We ran r2SCAN+rVV10 on the (0001) surface plane of Ba2SbI in R-3m and found that its E_surf is 0.37 J/m².

When the (1 0 0) surface plane of γ-calcium orthogermanate is calculated with r²SCAN, the E_surf is 0.98 J/m².